Computed values

Formula  System  Method  Remark  Result
bixbyite-phase In2O3(111) after hydroxylation, with 3.4 OH/nm² in bridging positions  C atom (in C9H24HfN3; bonded to 3 H and N; C-N 1.45 Å) of the adsorbed product of the step O-H* + Hf(NEtMe)4 → O-Hf(NEtMe)3* + HNEtMe, adsorbate coverage of 0.56 per nm²  HSE06 ΔSCF on r²SCAN+rVV10 geometries  not checked against measurements; the product may have lower forms  core-level C 1s binding-energy shift (relative to C bonded to 3 H and N in gaseous Hf(NEtMe)4) -1.26 eV
Si-N bond breaking by H2O (HF-assisted, aqueous, Si3N4 cluster model Si(NH2)2F-NHSiH3)  3 extra explicit H2O, [etchant] = 1 M, associative alternative to the lowest pathway found  r²SCAN-D4/SMD//B3LYP-D4  this method missed its lab check; ωB97M-V's Si-N barriers are far below those from measured etch rates  Gibbs energy barrier at 25 °C (largest rise from the reactants or any minimum reached first) 36.5 kJ/mol